{"compound": "Co4Ni5In", "space_group": "No. 123", "method": "PBEsol", "N(E) within ~0.2 eV of EF [states/eV per atom]": 1.341, "spin polarization near EF [%]": -72.09, "maximum site-projected spin moment [Bohr magnetons]": 1.752}
{"compound": "Z-phase TaCrN", "space_group": "P4/nmm", "method": "r2SCAN", "N(E) within ~0.2 eV of EF [states/eV per atom]": 0.350, "shear modulus (VRH average) [GPa]": 187.3, "polycrystalline Young's modulus (Hill) [GPa]": 470.2, "elastic tensor component C11 [GPa]": 630.5, "elastic tensor component C12 [GPa]": 258.8, "elastic tensor component C13 [GPa]": 156.0}
{"compound": "CuNi5Sb2", "space_group": "No. 139", "method": "r²SCAN+rVV10", "N(E) within ~0.2 eV of EF [states/eV per atom]": 0.871}
{"compound": "Ta3Co3Al2", "space_group": "No. 155", "method": "r2SCAN", "N(E) within ~0.2 eV of EF [states/eV per atom]": 0.704}
{"compound": "VOCl", "system": "sheet, +2.4% biaxial strain in its plane", "method": "WC", "N(E) within ~0.2 eV of EF [states/eV per atom]": 0.861, "spin polarization near EF [%]": 100, "maximum site-projected spin moment [Bohr magnetons]": 1.532}
{"compound": "Sr2Fe3O5", "space_group": "No. 71", "method": "PBEsol", "N(E) within ~0.2 eV of EF [states/eV per atom]": 0.404, "spin polarization near EF [%]": -70.00, "maximum site-projected spin moment [Bohr magnetons]": 3.404}
{"compound": "Sc2PdCu", "space_group": "No. 123", "method": "HSE06", "N(E) within ~0.2 eV of EF [states/eV per atom]": 0.517, "mean carrier speed at the Fermi energy [10⁵ m/s]": 6.887}
{"compound": "NbW2S5Te", "space_group": "No. 8", "system": "-1% biaxial strain in the (010) plane", "method": "rev-vdW-DF2", "N(E) within ~0.2 eV of EF [states/eV per atom]": 0.396, "strain-induced change in total energy [meV/atom]": 1.762, "mean in-plane stress (negative in compression) [GPa]": -1.287}
{"compound": "NiIrCu6", "space_group": "No. 123", "system": "+2% biaxial strain in the (001) plane", "method": "HSE06", "N(E) within ~0.2 eV of EF [states/eV per atom]": 0.395}
{"compound": "Co7Sn", "space_group": "Fm-3m", "system": "on the lattice of Pd7Sn", "method": "WC", "N(E) within ~0.2 eV of EF [states/eV per atom]": 1.843, "spin polarization near EF [%]": -75.91, "maximum site-projected spin moment [Bohr magnetons]": 1.998}
{"compound": "FeMn5", "space_group": "No. 123", "method": "HSE06", "remark": "doubtful: the cells may be in different spin or electronic states, so their differences needn't come from the stated change", "N(E) within ~0.2 eV of EF [states/eV per atom]": 0.531, "spin polarization near EF [%]": -22.39, "maximum site-projected spin moment [Bohr magnetons]": 3.301}
{"compound": "SnMoTe4", "system": "sheet", "method": "rSCAN", "N(E) within ~0.2 eV of EF [states/eV per atom]": 0.642}
{"compound": "YAu4Ga", "space_group": "No. 65", "method": "r2SCAN", "N(E) within ~0.2 eV of EF [states/eV per atom]": 0.441, "shear modulus (VRH average) [GPa]": 29.21, "polycrystalline Young's modulus (Hill) [GPa]": 81.30, "Poisson's ratio from the Hill-averaged bulk and shear moduli": 0.392, "longitudinal sound speed in the polycrystalline material [km s⁻¹]": 3.501, "vt (polycrystal) [km s⁻¹]": 1.477}
{"compound": "Pb2CdH6", "space_group": "No. 139", "method": "MS2", "N(E) within ~0.2 eV of EF [states/eV per atom]": 0.084}
{"compound": "UFe5Si3", "space_group": "No. 123", "method": "rev-vdW-DF2", "remark": "doubtful", "N(E) within ~0.2 eV of EF [states/eV per atom]": 0.908, "spin polarization near EF [%]": -35.18, "maximum site-projected spin moment [Bohr magnetons]": 2.286}
{"compound": "Pd5Ag2Te", "space_group": "No. 107", "system": "+2.4% uniaxial strain along [001]", "method": "HSE06", "N(E) within ~0.2 eV of EF [states/eV per atom]": 0.269, "strain-induced change in total energy [meV/atom]": 2.257, "applied uniaxial stress (σ > 0 for tension) [GPa]": 1.532}
{"compound": "Cu2HgPbS2Se2", "space_group": "No. 42", "system": "on the lattice of Cu2HgGeS2Se2", "method": "PBEsol", "N(E) within ~0.2 eV of EF [states/eV per atom]": 0.175}
{"compound": "La2InO2", "space_group": "No. 139", "method": "optPBE-vdW", "N(E) within ~0.2 eV of EF [states/eV per atom]": 0.951}
{"compound": "Sc2Ti3N4", "space_group": "No. 164", "system": "-1% biaxial strain in the (0001) plane", "method": "PBEsol", "N(E) within ~0.2 eV of EF [states/eV per atom]": 0.461, "strain-induced change in total energy [meV/atom]": 3.554, "mean in-plane stress (negative in compression) [GPa]": -5.005}
{"compound": "Ba2Pd6GaAs", "space_group": "No. 166", "method": "MS-B86bl", "N(E) within ~0.2 eV of EF [states/eV per atom]": 0.320}
{"compound": "Co4Ag3", "space_group": "No. 166", "system": "+1.5% uniaxial strain along [11-20]", "method": "PBEsol", "N(E) within ~0.2 eV of EF [states/eV per atom]": 0.647, "spin polarization near EF [%]": -53.39, "maximum site-projected spin moment [Bohr magnetons]": 1.752, "strain-induced change in total energy [meV/atom]": 1.794, "applied uniaxial stress (σ > 0 for tension) [GPa]": 2.802}
{"compound": "Sc2TaMn2", "space_group": "No. 65", "method": "r²SCAN+rVV10", "N(E) within ~0.2 eV of EF [states/eV per atom]": 0.849, "spin polarization near EF [%]": -50.05, "maximum site-projected spin moment [Bohr magnetons]": 1.853}
{"compound": "CrMnAl2", "space_group": "No. 123", "method": "PBEsol+SOC", "N(E) within ~0.2 eV of EF [states/eV per atom]": 0.901, "maximum site-projected spin moment [Bohr magnetons]": 2.324, "largest single-atom μ_orb (magnitude) [Bohr magnetons]": 0.024}
{"compound": "LiCuN", "space_group": "No. 31", "method": "PBEsol", "N(E) within ~0.2 eV of EF [states/eV per atom]": 0.459}
{"compound": "InSn3", "space_group": "No. 122", "method": "rMS-RPBEl", "N(E) within ~0.2 eV of EF [states/eV per atom]": 0.423}
{"compound": "C40 VSi2", "space_group": "P6222", "system": "+1% biaxial strain in the (11-20) plane, other dimensions held", "method": "optB88-vdW", "N(E) within ~0.2 eV of EF [states/eV per atom]": 0.586}
{"compound": "Ga3Al2N4Sb", "space_group": "No. 8", "system": "+3% biaxial strain in the (001) plane, other dimensions held", "method": "r2SCAN", "N(E) within ~0.2 eV of EF [states/eV per atom]": 0.198}
{"compound": "LiCa2RuO6", "space_group": "No. 87", "system": "+1.6% uniaxial strain along [110]", "method": "r2SCAN", "N(E) within ~0.2 eV of EF [states/eV per atom]": 0.319, "spin polarization near EF [%]": 98.11, "maximum site-projected spin moment [Bohr magnetons]": 0.629, "strain-induced change in total energy [meV/atom]": 0.963, "applied uniaxial stress (σ > 0 for tension) [GPa]": 1.741}
{"compound": "TiPt2S2Se4", "space_group": "No. 156", "system": "at 1.5 GPa", "method": "HSE06+D3(BJ)", "N(E) within ~0.2 eV of EF [states/eV per atom]": 0.161}
{"compound": "Al4MnPd5", "space_group": "P4/mmm", "method": "MS-B86bl", "remark": "not the ground state; doubtful", "N(E) within ~0.2 eV of EF [states/eV per atom]": 0.376}
{"compound": "Mg3RuPd2Ge3", "space_group": "No. 189", "method": "r2SCAN", "N(E) within ~0.2 eV of EF [states/eV per atom]": 0.426}
{"compound": "PdAu4Ag3", "space_group": "No. 139", "system": "+2.4% biaxial strain in the (001) plane", "method": "r²SCAN+D3(BJ)+SOC", "N(E) within ~0.2 eV of EF [states/eV per atom]": 0.280, "strain-induced change in total energy [meV/atom]": 5.027, "mean in-plane stress (negative in compression) [GPa]": 1.784}